Calculated properties

HSE06 ΔSCF on r²SCAN+rVV10 geometries gives a Hf atom (in C6H18HfN3; bonded to 3 N, and to 3 O of the surface) of the adsorbed product of the step Hf(NMe2)4 → Hf(NMe2)3* + NMe2* on bare monoclinic HfO2(-111) (coverage 0.76 per nm²) (remark: its lab check passed, but had no case like this; the product may have lower forms; less sure for a transition metal in a compound) a Hf 4f7/2 binding energy shift relative to the substrate peak of -0.41 eV.